Task: estimate the PBE result for the indium gallium nitride In3GaN4 in P3m1 (uniaxial strain ∥ [0001]: +0.8%).
Answer: mean atomic volume 15.1 A^3/atom

Task: estimate the PBE result for Al4P3As in P-4m2.
Answer: C13 58.03 GPa, C33 119.2 GPa, C44 58.06 GPa, Poisson's ratio (Hill) 0.259, theoretical Vickers hardness (Hv, empirical model) 6.832 GPa and polycrystalline longitudinal sound velocity 7.228 km/s

Task: estimate the SevenNet-0 (machine-learned potential) result for Rb2K3Cl5 in C2/m (-1.2% biaxial strain in the (010) plane).
Answer: mean atomic volume 29.5 A^3/atom

Task: estimate the rev-vdW-DF2 result for the indium gallium phosphide InGa2P3 in I-4m2 (uniaxial strain ∥ [100]: -1.2%).
Answer: electron effective mass m* 0.07 m_0

Task: estimate the WC result for the lead zirconium hafnium oxide Pb3ZrHf2O9 in Pmm2 (remark: doubtful).
Answer: hole effective mass (harmonic mean over directions) 0.544 m_0

Task: estimate the r2SCAN result for intermetallic NiAg in R-3m (biaxially strained by +1% in the (11-20) plane).
Answer: density of states at the Fermi level 0.975 states/eV per atom and average electron speed at the Fermi level 3.418 10⁵ m/s

Q: What does PBEsol give for delafossite CuInO2 in R-3m (-2% biaxial strain in the (0001) plane)?
A: The lowest optical phonon frequency at Γ (imaginary shown as negative) is 124.2 cm^-1.

Task: estimate the LDA+U result for a sheet of SnCl2.
Answer: theoretical direct band gap 2.949 eV

Q: What does PET-OMat-S (machine-learned potential) give for Sn2Si3Ge5 in R3m (biaxially strained by -1.5% in the (11-20) plane)?
A: The mean atomic volume is 24.5 A^3/atom.

Task: estimate the PBE result for the gallium aluminum nitride Ga3AlN4 in P3m1.
Answer: mean atomic volume 11.6 A^3/atom

Task: estimate the PBE result for Co2Ni2SiGe in P3m1.
Answer: magnetization M 0.07 μB per atom

Q: What does PBEsol give for the tantalum molybdenum silicide Ta2MoSi6 in C222 (remark: doubtful: it includes the strain energy of another functional's geometry)?
A: The formation energy is -0.55 eV per atom.